{"formula": "CaAgSb", "sg": "P63mc", "case": "temperature: 300", "xc": "PET-OMAD, anharmonic (SCPH) (on a structure that the potential relaxed and DFT didn't)", "static ω_min in the supercell (SCPH, ML potential, T = 300 K) [cm^-1]": 25, "static ω of the softest cell-doubling phonon (T = 300 K, SCPH, ML potential) [cm^-1]": 41, "lattice anharmonicity σ from SCPH calculations at 300 K with a machine-learned force field": 0.27, "SCPH phonon free energy at 300 K using a machine learning interatomic potential [meV per atom]": -48.8, "minimum T with no imaginary phonon modes (SCPH + MLIP) [K]": 0.0}